| Formula | Symmetry | Case | Functional | Result |
|---|---|---|---|---|
| In4AuNi2 | No. 166 | - | HSE06 hybrid DFT | DOS near E_F (about ±0.2 eV) 0.326 states/eV per atom |
| Sc2Ga3 | Immm | +0.5% biaxial strain in the (100) plane | r2SCAN meta-GGA | DOS near E_F (about ±0.2 eV) 0.652 states/eV per atom; total energy per atom referenced to zero strain 0.333 meV/atom; average in-plane normal stress (+ tensile, − compressive) 0.853 GPa |